{"formula": "RbKCu6S4", "sg": "Cm", "xc": "PBEsol", "K–neighbour distance averaged over the 17 closest atoms [Å]": 3.524, "Rb–neighbour distance averaged over the 17 closest atoms [Å]": 3.531}